{"compound": "amorphous C₇₅Si₂₅ (ρ = 2.726 g/cm³)", "method": "r2SCAN+rVV10", "remark": "a learned potential made the glass", "Young's modulus [GPa]": 284, "mean bond length ⟨d⟩ [Å]": 1.717, "E_form [eV atom⁻¹]": 0.520, "pressure (p) [GPa]": 2.3}
{"compound": "amorphous Sn62Zn38 oxide", "method": "r2SCAN with HSE06's shift", "remark": "a learned potential made the glass", "index of refraction (n) for 633 nm light": 2.063}
{"compound": "amorphous SiO₂–MgO–La₂O₃ (66 mol% SiO₂, 27.7 mol% MgO, 6.4 mol% La₂O₃)", "method": "a learned potential", "mass per unit volume [g/cm³]": 2.991, "number density [atoms/nm³]": 71.74, "average cation coordination number": 4.548}
{"compound": "amorphous Hf61Ti25Ta14 oxide", "method": "r2SCAN meta-GGA", "remark": "a learned potential made the glass", "low-frequency dielectric constant": 21.9}